Calculated properties

formula, space group, theory, RI (long-wavelength limit), electronic part of the relative permittivity (εel), optical constant n at 589 nm, zero-frequency electronic birefringence Δn(0), refractive-index anisotropy at 589 nm, direct absorption onset at α = 1 μm⁻¹ [eV]
CoV₃O₈ (cobalt vanadium oxide), P1, r²SCAN+U shifted to the HSE06 gap, 1.87, 3.50, 2.07, 0.038, 0.062, 2.29